Simulation summary

* a-Si2N2O with NH2, OH and NH surface densities of 1.7, 3.4 and 3.4 nm⁻², reaction GeH4 → GeH3* + H* (with the H going to the surface's N or O, opening one of the surface's Si-N bonds), 1.18 nm² supercell: r2SCAN+rVV10 (remark: this method missed its lab check on barriers; an unconfirmed saddle; its edge-sharing tetrahedra may be unusually reactive; one patch of a glass that a learned potential made; the slab has a lower form) activation barrier (from the adsorbed state) 1.82 eV, transition-state energy (relative to the separated reactants) 1.53 eV
* β-Si3N4(0001) with 6.0 NH2 and 6.0 NH per nm², reaction N-H* + SiMe3(NHSiMe3) → N-SiMe3* + SiMe3(NH2) (first ligand exchange), 1.50 nm² cell: HSE06-D3(BJ)//r2SCAN+rVV10 (remark: r2SCAN+rVV10 missed its lab check on barriers) activation barrier (from the adsorbed state) 2.15 eV, transition-state energy (relative to the separated reactants) 1.40 eV, reverse barrier (from the adsorbed products) 2.28 eV, overall barrier (largest rise from any state to a later one, desorption included) 2.15 eV
* clean (110) facet of W, reaction Si(nBu)(OH)3 → C4H11O3Si* + H* (by C-H scission; Si(nBu)(OH)3 = butyltrihydroxysilane), 1.13 nm² supercell: rev-vdW-DF2//r2SCAN+rVV10 (remark: r2SCAN+rVV10 missed its lab check on barriers; crowded by its periodic images; the adsorbed molecule has a nearly broken bond) activation barrier (from the adsorbed state) 0.84 eV
* amorphous SiO2 film surface with an areal OH density of 4.1/nm², reaction O-H* + Si(NCO)4 → O-Si(NCO)3* + HNCO, 1.45 nm² supercell: ωB97M-V//r2SCAN+rVV10 (remark: r2SCAN+rVV10 missed its lab check on barriers; one patch of a glass that a learned potential made; the adsorbed and transition states count from slightly different forms of the surface; the slab has a lower form) activation barrier (from the adsorbed state) 1.57 eV
* fluorinated monoclinic HfO2(-111) surface at a F coverage of 18.3 nm⁻², ligand transfer F* + AlCl(CH3)2 → Cl* + AlF(CH3)2, which hands Cl to a top Hf atom (originally bonded to 5 F and 3 O; already with 1 Cl in place of as many F), 1.31 nm² surface cell: rev-vdW-DF2//r2SCAN+rVV10 (remark: r2SCAN+rVV10 missed its lab check on barriers; a lower path may exist; the starting surface has a lower form; the surface is metastable, as it has a lower form) activation barrier (from the adsorbed state) 0.81 eV, transition-state energy (relative to the separated reactants) -0.34 eV, reverse barrier (from the adsorbed products) 0.23 eV
* (2×1)-reconstructed Si(100) carrying one F on every dimer atom, etch step (*Si)2SiF2 + HF(g) → (*Si)SiF3 + *SiH (HF breaking the Si-Si back bond; once the site has reacted with 1 F2), 1.18 nm² surface cell: ωB97M-V//r2SCAN+rVV10 with a CCSD(T) cluster correction (remark: r2SCAN+rVV10 missed its lab check on barriers) activation barrier (from the adsorbed state) 1.76 eV, transition-state energy (relative to the separated reactants) 1.44 eV, reverse barrier 2.75 eV, overall barrier (largest rise from any state to a later one) 1.76 eV
* clean (001) surface of germanium with 2×1 periodicity, reaction GeH4(g) → GeH3* + H* (dissociative adsorption; GeH3 goes to the Ge atom and H to the Si atom) at the two atoms of one dimer (bare Ge and bare Si), 2.56 nm² surface cell: HSE06-D3(BJ)//r2SCAN+rVV10 (remark: r2SCAN+rVV10 missed its lab check on barriers) activation barrier (from the adsorbed state) 0.53 eV, transition-state energy (relative to the separated reactants) -0.02 eV, reverse barrier 2.00 eV, overall barrier (largest rise from any state to a later one) 0.53 eV
* otherwise bare AlAs(110), reaction AsH3(g) + CH3* → AsH2* + CH4(g) (exchange with a surface group; the molecule's H atom bonds to the surface group's C atom, and the rest of the molecule stays on the surface) at a surface Al atom, neighbouring As capped by H, 1.36 nm² simulation cell: rev-vdW-DF2//r2SCAN+rVV10 (remark: not checked against measurements; the barrier may be largely the molecule's release from another site) activation barrier (from the adsorbed state) 1.59 eV, transition-state energy (relative to the separated reactants) 0.83 eV, reverse barrier (from the adsorbed products) 1.45 eV
* H-covered InP(001)-2×2, reaction Zn(CH3)2(g) + H* → ZnCH3* + CH4(g) (exchange with a surface group; the molecule's C atom bonds to the surface group's H atom, and the rest of the molecule stays on the surface) at a surface P atom, dimers with one H each, 1.39 nm² simulation cell: rev-vdW-DF2//r2SCAN+rVV10 (remark: not checked against measurements) activation barrier (from the adsorbed state) 1.04 eV, transition-state energy (relative to the separated reactants) 0.58 eV, reverse barrier (from the adsorbed products) 1.85 eV, overall barrier (largest rise from any state to a later one, desorption included) 1.04 eV
* otherwise H-covered Ge(110), reaction Al(CH3)3(g) → Al(CH3)2* + CH3* (dissociative adsorption) at two bonded surface atoms (bare Ge and bare Ge), 1.36 nm² cell: HSE06-D3(BJ)//r2SCAN+rVV10 with a ωB97M-V cluster correction (remark: r2SCAN+rVV10 missed its lab check on barriers; the saddle may be that of another motion) activation barrier (from the adsorbed state) 0.05 eV, transition-state energy (relative to the separated reactants) -0.72 eV, reverse barrier 1.29 eV, overall barrier (largest rise from any state to a later one) 0.05 eV
* clean (111) facet of Cu, reaction C3H7Cl2Si* + H2O → C3H8Cl2Si + OH* at a full inhibitor layer of trichloro(propyl)silane (bound by Si(nPr)Cl3 → SiC3H7Cl2* + Cl*; 2.0 per nm²), 1.48 nm² supercell: optB88-vdW//r2SCAN+rVV10 (remark: r2SCAN+rVV10 missed its lab check on layers' densities and losses; includes a rearrangement of the surface) activation barrier (from the adsorbed state) 1.24 eV
* clean (0001) facet of Ru, reaction Ta(NMe2)5 → C10H29N5Ta* + H* (by C-H scission; Ta(NMe2)5 = pentakis(dimethylamido)tantalum), 1.01 nm² supercell: optB88-vdW//r2SCAN+rVV10 (remark: r2SCAN+rVV10 missed its lab check on barriers) activation barrier (from the adsorbed state) 0.29 eV, transition-state energy (relative to the separated reactants) -1.31 eV